{"compound": "Ru + In system (two neutral atoms in free space)", "system": "lowest state identified, atoms colliding head-on, vs. initial relative kinetic energy", "method": "scalar-relativistic MP2", "remark": "not checked against measurements; less sure, as one determinant describes the pair poorly", "distance of closest approach r_0 at E = 10 eV [angstrom]": 1.691, "distance of closest approach r_0 at E = 30 eV [angstrom]": 1.474}
{"compound": "interstitial F in a-InGaZnO4 at a reduced density of 5.24 g/cm³", "system": "mean over sites, Fermi level at the conduction band minimum, against ½F2", "method": "HSE06 (relaxed in HSE06)", "remark": "a learned potential made the glass; not checked against measurements", "formation energy at charge -1 [eV]": -3.30}
{"compound": "gaseous TiBr", "system": "name: titanium monobromide", "method": "r2SCAN-D4//ωB97X-D3(BJ)", "remark": "not checked against measurements; an electronic state is unsure", "first adiabatic ionization energy [eV]": 7.04}
{"compound": "O_i in a-In-Ga-Zn-O (In:Ga:Zn = 2:1:3)", "system": "at a site where it rests at charge 0 as a peroxide ion, with O bonded to Zn at 1.95 Å, Zn at 2.13 Å, In at 2.24 Å, and O bonded to Zn at 2.02 Å, Ga at 2.16 Å, Zn at 2.47 Å", "method": "DFT-HSE06", "remark": "a learned potential made the glass; not checked against measurements, and a related check on crystals missed; a single hole may be bound too weakly; one site in one model; includes a lasting rearrangement of the glass; a lower form of another sort isn't counted", "charge-state transition level (2-/1-) under the CBM [eV]": 1.22, "charge-state transition level (2-/1-) referenced to the VBM [eV]": 1.00}
{"compound": "bare TiN(100) versus amorphous SiO2 with 4.1 OH per nm²", "system": "initial uptake of (benzene)(1,3-cyclohexadiene)ruthenium after the inhibitor (dimethylamino)trimethylsilane (100 Pa; a full layer wherever it stays), precursor at 10 Pa", "method": "transition-state theory on optB88-vdW//r2SCAN+rVV10 (no better than guessing on published processes)", "remark": "r2SCAN+rVV10 missed its lab check on sticking probabilities; first steps on ideal surfaces, not a film's selectivity; one patch of a glass that a learned potential made; the limits are for a further step that takes 1 s or no time; the slab has a lower form; this approach missed its lab check on selectivity; uptake on SiO2 is rough; uptake on TiN(100) may be too high", "lower bound on log10 of the TiN(100):SiO2 uptake-rate ratio at 150 °C": 36.6, "lower bound on log10 of the TiN(100):SiO2 uptake-rate ratio at 250 °C": 30.7, "upper limit of the common logarithm of the ratio of the uptake rate on the (100) surface of TiN to that on SiO2 at 150 °C": 45.8, "upper limit of the common logarithm of the ratio of the uptake rate on the (100) surface of TiN to that on SiO2 at 250 °C": 40.0}
{"compound": "SiHCl adsorbed on Si-terminated tetragonal MoSi2(112)", "method": "rev-vdW-DF2", "Bader net charge Q_ads [e]": 0.01, "ΔΦ upon adsorption (1 adsorbate per 1.24 nm²) [eV]": 0.24, "ω_max of the adsorbate (harmonic) [cm^-1]": 2120}
{"compound": "pseudomorphic Mo on Re(0001)", "method": "rev-vdW-DF2", "remark": "the same calculation in r2SCAN+rVV10 missed its lab check on wetting", "incremental formation energy per atom of layer 1 vs. unstrained bulk metal (negative values indicate wetting) [eV]": 0.26, "layer 2 addition energy per atom, relative to the equilibrium bulk metal [eV]": 0.32, "layer 3 addition energy per atom, relative to the equilibrium bulk metal [eV]": 0.36, "change in surface energy on adding the first monolayer, relative to the bulk metal [J m-2]": 0.64, "mean adatom binding energy in the first ML, gas-phase atom reference (positive = bound) [eV]": 6.50, "energy of the substrate-capped first monolayer relative to the uncapped overlayer, per film atom [eV]": 0.26}
{"compound": "bare RuAl(110)", "system": "N atom (bonded to O and Co, and to 2 Ru and Al of the surface) of intact adsorbed Co(CO)3(NO), coverage 1.00 per nm²", "method": "r2SCAN+rVV10", "remark": "at best metastable, as a reacted form is lower", "N-O bond distance [angstrom]": 1.29, "N-Co bond distance [angstrom]": 1.92, "distance from N to the nearest surface Ru atom [angstrom]": 1.98, "longest N–Ru(surf) bond length [angstrom]": 2.21, "N–Al bond length to the surface [angstrom]": 2.12, "perpendicular height above the outermost heavy atom of the adsorbate-free substrate [angstrom]": 1.4}
{"compound": "an isolated pair of neutral O and Cr atoms", "system": "lowest electronic state found, spin-unrestricted", "method": "scalar-relativistic LDA", "remark": "unlike r2SCAN's", "difference between the numbers of majority- and minority-spin electrons at 0.125 Å": 0.00, "difference between the numbers of majority- and minority-spin electrons at 0.15 Å": 0.00, "difference between the numbers of majority- and minority-spin electrons at 0.6 Å": 0.00, "difference between the numbers of majority- and minority-spin electrons at 1.2 Å": 2}
{"compound": "amorphous Si3N4 with 4.3 F and 4.3 NH per nm²", "system": "etch step (*N)SiF3 + HF(g) + NH3(g) → *NH + NH3(g) + SiF4(g) (HF breaking the last Si-N back bond, with NH3 as the proton's relay; once the site has reacted with 2 HF), at the Si that starts bonded to F at 1.57, F at 1.58, F at 1.58 and N at 1.67 Å, whose 1.67 Å bond breaks, 1.16 nm² cell", "method": "transition-state theory on r2SCAN+rVV10", "remark": "this method missed its lab check on barriers; its edge-sharing tetrahedra may be unusually reactive; one patch of a glass that a learned potential made; one site of one small amorphous model; the products lie above the transition state; the surface is metastable, as it has a lower form", "base-10 logarithm of the first-order rate constant in s⁻¹ for reaction of the adsorbed reactant at 25 °C": 1.8, "base-10 logarithm of the first-order rate constant in s⁻¹ for reaction of the adsorbed reactant at 250 °C": 5.7, "base-10 logarithm of the first-order rate constant in s⁻¹ for reaction of the adsorbed reactant at 600 °C": 7.8}
{"compound": "gas-phase ligand exchange MoH2Cp2 + Al(CH3)3 → MoH(CH3)Cp2 + AlH(CH3)2", "method": "ωB97X-D3(BJ)", "entropy of activation at 298 K and 1 bar (singlet pathway, from separated reactants) [J/(mol K)]": -191.6, "ZPE correction to the singlet barrier height measured from the isolated reactants [kJ/mol]": 5.3}
{"compound": "interstitial K in amorphous Zr2Al2O7", "system": "q = +1, mean over supercells", "method": "DFT-r2SCAN", "remark": "a learned potential made the glass", "Bader charge of K at the start of migration [e]": 0.80, "total magnetisation at the starting point of the migration path [μ_B]": 0, "d_NN(K) in the initial state of migration [angstrom]": 2.46, "distortion energy of the amorphous matrix in the initial state of migration [eV]": 1.35}
{"compound": "elementary step Ir(CH2CHCH2)2* + H* → Ir(CH2CHCH2)* + CH3CHCH2* on Ir(111)", "method": "r2SCAN+rVV10//rev-vdW-DF2", "remark": "the same calculation in rev-vdW-DF2 missed its lab check; the barrier may be far too high, as the path may not begin at the reactant's lowest pose", "E_TS − E_IS, with the reactants adsorbed separately as the initial state [eV]": 1.35}
{"compound": "amorphous indium gallium oxide (1:1 In:Ga) with one O replaced by N", "system": "O site originally coordinated by three Ga (1.89, 1.92, 2.20 Å) and one In (2.16 Å)", "method": "DD-PBE0", "remark": "a learned potential made the glass; not checked against measurements, and a related check on crystals missed; a single hole may be bound too weakly; one site in one model; includes a lasting rearrangement of the glass", "effective U parameter (correlation energy) [eV]": -0.31}
{"compound": "a-HfO2 slab with 6.7 surface OH per nm²", "system": "tetrakis(dimethylamido)hafnium adsorbed on a full inhibitor layer of pivalic acid (bound by tBuCOOH + OH* → C5H9O2* + H2O; 3.3 per nm²), slab cell with a surface area of 1.19 nm²", "method": "transition-state theory on HSE06-D3(BJ)//r2SCAN+rVV10", "remark": "not checked against measurements; one patch of a glass that a learned potential made; with estimated vibrations", "base-10 logarithm of the rate constant for desorption of the intact molecule in s⁻¹ at 150 °C": 12.5}
{"compound": "single Ru adatom on α-cristobalite SiO2(101) with 4.9 NH2 per nm²", "system": "unreacted on the surface", "method": "rev-vdW-DF2", "remark": "the same calculation in r2SCAN+rVV10 missed its lab check; may include a change of the surface itself; an atom lies within the surface; the surface is metastable, as it has a lower form", "E_b = E_slab + E_atom − E_slab+atom [eV]": 2.43}
{"compound": "Σ59 (553)[1-10] symmetric tilt grain boundary in diamond-cubic Ge", "method": "DFT-r2SCAN", "remark": "from thin grains and few k-points, so it can be tenths of an eV off; may depend on the cell's size", "E_HOMO − E_VBM,bulk [eV]": -0.08, "E_LUL − E_CBM,bulk [eV]": -0.25}
{"compound": "alpha-GaN", "system": "gallium monovacancy adjacent to a substitutional tin impurity at the gallium site, total magnetic moment 1 μB for q = -1 and 0 μB for q = -2", "method": "HISS", "remark": "such values missed their lab check", "vertical PL energy, conduction band electron captured by the defect at q = -1 [eV]": 0.96, "vertical electron photoionization energy of the defect in charge state -2 [eV]": 2.41, "E_em^vert (h⁺ capture, initial q = -2) [eV]": 1.65, "vertical valence-band-to-defect transition energy, initial charge -1 [eV]": 3.10}
{"compound": "multilayer WS2 with 6 layers in AbA–BcB–AbA–BcB–AbA–BcB registry", "system": "anion positions in capital letters, lowest atomic plane first", "method": "DFT (LDA)", "remark": "not checked against measurements; the LDA lacks long-range dispersion", "E_b per interface [meV Å⁻²]": 12.09}
{"compound": "(2×1)-reconstructed Si(100) carrying one H on every dimer atom", "system": "etch step (*O)(*Si)(*SiH)SiF + HF(g) + H2O(g) → (*O)(*Si)SiF2 + *SiH2 + H2O(g) (HF breaking the Si-Si dimer bond, with H2O as the proton's relay; O inserted in one of its back bonds), A = 1.18 nm² per surface cell", "method": "rev-vdW-DF2//r2SCAN+rVV10", "remark": "not checked against measurements", "E_coads of both molecules before reaction (negative if bound) [eV]": -0.83, "E_rxn, isolated reactants to isolated products [eV]": -1.74, "energy of the adsorbed products relative to the separated reactants, before desorption [eV]": -1.93, "reaction energy of the product desorption step [eV]": 0.20}
{"compound": "bare GaAs(110)", "system": "Cl atom (bonded to Hf; one of 2 alike) of intact adsorbed HfCl4, coverage 0.74 per nm²", "method": "HSE06 ΔSCF on r2SCAN+rVV10 geometries", "remark": "not checked against measurements", "E_B(Cl 2p3/2) − E_B(Cl 2p3/2, Cl bonded to Hf in HfCl4 gas) [eV]": -2.39}
{"compound": "the first intermediate in the aqueous cleavage of the Si-N bond of Si(OPO(OH)2)(OH)2-NHSiH3 (a cluster model of nitride in phosphoric acid) by water (helped by H3PO4)", "system": "3 further explicit waters, etchant at 1 mol/L, associative path; at this point: adduct", "method": "ωB97M-V/SMD//B3LYP-D4", "Si–N(leaving group) Wiberg bond index": 0.45, "intrinsic atomic orbital partial charge on the central silicon atom [e]": 1.87, "IAO-derived partial atomic charge on the N being displaced [e]": -0.93}
{"compound": "rs-GaN with 8.33 cation% Zn and 4.17 cation% Ta", "system": "stress-free, Ga42Zn4Ta2N48 SQS supercell, one configuration", "method": "r2SCAN+rVV10", "average AIM (Bader) charge of Ga [e]": 1.75, "average AIM (Bader) charge of Ta [e]": 2.68, "average AIM (Bader) charge of Zn [e]": 1.22, "average AIM (Bader) charge of N [e]": -1.75}
{"compound": "B + P system (two neutral atoms in free space)", "system": "lowest of the calculated electronic states", "method": "scalar-relativistic r2SCAN", "E_HOMO at R = 0.07 Å [eV]": -1.96, "E_HOMO at R = 0.1 Å [eV]": -2.48, "E_HOMO at R = 0.125 Å [eV]": -2.52, "E_HOMO at R = 0.15 Å [eV]": -1.97, "E_HOMO at R = 0.2 Å [eV]": -6.87, "E_HOMO at R = 0.25 Å [eV]": -9.52}